Computed values

Formula  Symmetry  Case  Theory  Remark  Perpendicular strain ε⊥ along the (001) normal [%]
Fe3Pt12Al  P4/mmm, no. 123  +1.5% (001) biaxial strain  GGA-PBEsol  -  -1.792
CrPt12Zn3  P4/mmm, no. 123  -1% (001) biaxial strain  r²SCAN  -  1.206
ordered Pt2AgIn0.5Ga0.5  P4/mmm, no. 123  +1% (001) biaxial strain  r²SCAN  -  -1.355
zircon-type BiVO4  -  -2.4% (001) biaxial strain  r²SCAN  -  1.698
chalcopyrite CdGeP2  I-42d  +3% biaxial strain in the (001) plane  HSE  -  -3.531
BaNb5O8  P4/m, no. 83  +0.75% (001) biaxial strain  r²SCAN  -  -0.215
CoPt3Al12  P4/mmm, no. 123  -1.5% (001) biaxial strain  r²SCAN  -  1.018
LaCoNb2O7Br  P4/mmm, no. 123  -1.5% (001) biaxial strain  r²SCAN  -  1.361
MnPd5As  P4/mmm, no. 123  -2% (001) biaxial strain  GGA-PBEsol  not the ground state  2.376
K2NiF4-type Sr2TiO4  -  +0.5% (001) biaxial strain  GGA-PBEsol  -  -0.328
LaTeSe2O  P4/nmm  +0.75% biaxial strain in the (001) plane  r²SCAN  -  -0.470
Fe2Rh5Pt  I4/mmm, no. 139  -1.5% (001) biaxial strain  r²SCAN  -  1.715
AgAlSe2  P-4m2, no. 115  +1.5% (001) biaxial strain  HSE  -  -1.729
Ga3NAs2  I-4m2  +0.8% biaxial strain in the (001) plane  r²SCAN  -  -0.762
VNbWRu3  P4mm, no. 99  -1.6% (001) biaxial strain  r²SCAN  -  1.966
Y3ZrRh4  P4/mmm, no. 123  +1% (001) biaxial strain  r²SCAN  -  -0.882
Ti2Cr  I4/mmm, no. 139  -3% (001) biaxial strain  r²SCAN  -  3.394
TaMo2B2  P4/mbm, no. 127  +2.4% (001) biaxial strain  r²SCAN  -  -1.444
Pd2Ge  P4/nmm  -2.4% biaxial strain in the (001) plane  r²SCAN  -  2.027
CrCoPt2  P4/mmm, no. 123  +4.5% (001) biaxial strain  GGA-PBEsol  doubtful  -4.240
CaRuCuSi2  I-4m2, no. 119  -1% (001) biaxial strain  r²SCAN  -  0.998
Ca3ScAu4  P4/mmm, no. 123  -1.5% (001) biaxial strain  r²SCAN  -  1.564
CoGaGe  P4/nmm, no. 129  +2.4% (001) biaxial strain  GGA-PBEsol  -  -1.238
KLiCrO4  I-4, no. 82  -1% (001) biaxial strain  HSE  -  1.284
Co2Sn3  P-4c2, no. 116  -2% (001) biaxial strain  GGA-PBEsol  -  2.042
TaPd  P4/nmm, no. 129  +3% (001) biaxial strain  r²SCAN  -  -3.056
Y4AuZn  P4/mmm, no. 123  +1.2% (001) biaxial strain  r²SCAN  -  -1.185
Zr5TaGe4  P4/m, no. 83  -2% (001) biaxial strain  r²SCAN  -  1.662
CdHgOTe  P-4, no. 81  +1.5% (001) biaxial strain  r²SCAN  -  -2.450
CuAu-ordered GaP0.5As0.5  -  +1% (001) biaxial strain  GGA-PBEsol  -  -0.896
tetragonal BaMoO4  -  -1.5% (001) biaxial strain  HSE  -  1.529
Zr4Pd4In2BiSb  I-4, no. 82  +1% (001) biaxial strain  HSE  -  -0.954